Computed values

With r²SCAN, we obtain for the Sn_Bi defect in BiCu3S4 (Pmn21, no. 31) (1 in every 4 substituted) a substitution energy of -1.06 eV.

Calculations on the Sc_i^{0} defect in P2Rh5Sc2 (P4/mmm, no. 123) (supercell size: 36 atoms) with r²SCAN yield a density of states within about 0.4 eV of the Fermi level of 0.464 states/eV per atom.

With HSEsol, we obtain for the (010) surface of BeZnS2 (Pmc21) (12.5 Å film) a calculated smallest direct gap of 4.176 eV.

Calculations on Ta4IrRhNi16 (P-1) with MACE-MPA-0 (machine-learned potential) yield a volume of 12.4 Å³/atom.

With r²SCAN, we obtain for the Mn_Nb defect in FeNb3Zr2 (R-3m, no. 166) (1 in every 12 substituted) (remark: doubtful) a net spin moment of the cell of 2.752 μB and a largest spin moment on one atom of 2.689 μB.

Calculations on the Sb_Ta defect (site 2 of 2) in CrSe8Ta3 (P-6m2, no. 187) (1 in every 9 substituted) with rVV10 (remark: not the ground state) yield a substitution energy of 3.19 eV.

With r²SCAN, we obtain for Zn substituting for Si (5-fold site) in YIr2Si2 (P4/nmm) (12.5% Zn) a density of states within about 0.4 eV of the Fermi level of 0.437 states/eV per atom.

With LAK, we obtain for Al6S2OSe6 (Imm2) (remark: doubtful: it includes the strain energy of another functional's geometry) an energy of mixing from Al2SSe2 and Al2OSe2 in the Imm2 structure of 0.981 meV/atom.

Calculations on the (010) surface of FeIr4Rh3 (C2/m) (6.7 Å film) with GGA-PBEsol (remark: doubtful) yield a magnetic moment of 0.31 μB/atom.

With GGA-PBEsol, we obtain for the (110) surface of CrAl (Imma) (8.6 Å film) (remark: doubtful) a mean distance to the nearest neighbour of 2.398 Å, a distance between the film's outermost nuclei of 7.427 Å and a shortest distance between two atoms of 2.184 Å.

Calculations on a neutral W interstitial in NbW3Se5Te3 (P3m1) (36-atom cell, from the pure elements) with r2SCAN+rVV10 yield a formation energy of 3.35 eV.

With r²SCAN, we obtain for CoNi2Pt(100) (I-4m2, no. 119) (film thickness 7.2 Å) a surface energy of 2.31 J/m2.

With BEEF-vdW, we obtain for Ag substituting for Mo in Mo2GaC MAX phase (P63/mmc) (6.25% Ag) a density of states within about 0.4 eV of the Fermi level of 0.562 states/eV per atom.

Calculations on the Ce_Ti defect in LiNbO3-type O3TiZn (1 in every 8 substituted) with HSE yield a calculated widest gap near the Fermi level of 4.242 eV and a calculated gap between filled and empty levels of 4.242 eV. When undoped O3TiZn (R-3) is measured, the band gap is 3.1 eV.

Calculations on a neutral U vacancy in UO2 (Fm-3m) (24-atom cell) with r²SCAN yield a net spin moment of the cell of 10 μB and a largest spin moment on one atom of 1.613 μB.

Calculations on the Cd_Ca defect in CaPt3Sc2 (P4/mmm, no. 123) (1 in every 4 substituted) with r²SCAN yield a density of states within about 0.4 eV of the Fermi level of 0.455 states/eV per atom.

Calculations on Na substituting for Zn in kesterite Cu2ZnGeS4 (I-4) (1 in 4) with WC (remark: doubtful: it includes the strain energy of another functional's geometry) yield a substitution energy of 0.44 eV.

With PET-MAD-S 1.6 (machine-learned potential), we obtain for Bi2PbPo4 (R-3m, no. 166) (remark: doubtful: it includes the strain energy of another functional's geometry) a formation energy of -0.16 eV/atom.

Calculations on Al5As5InSb (Pm, no. 6) with DFT-LDA yield a volume of 24.1 Å³/atom.

With DFT-LDA, we obtain for the Pb_In defect in InMg7 (Fm-3m, no. 225) (1 in every 8 substituted) a density of states within about 0.4 eV of the Fermi level of 0.424 states/eV per atom.

Calculations on the Cr_Mn defect in a sheet of CaCl4Mn (1 in every 6 substituted) with GGA-PBEsol yield an ionization potential of 5.23 eV.

With HSE03, we obtain for the La_Y defect in Ba2O6PdY (Fm-3m, no. 225) (1 in every 4 substituted) a density of states within about 0.4 eV of the Fermi level of 0.786 states/eV per atom.

Calculations on the V_Te^{0} defect (2-fold site) in PtTaTe5 (P21/m, no. 11) (vs. pure elements, 28 atoms/cell) with MACE-MPA-0 (machine-learned potential) (remark: doubtful: it includes the strain energy of another functional's geometry) yield a formation energy of 1.05 eV.

With PET-MAD-S 1.6 (machine-learned potential), we obtain for a neutral Zn vacancy (site 1 of 3) in CaZn11 (I41/amd) (24-atom cell, Ca-rich) a formation energy of 0.52 eV.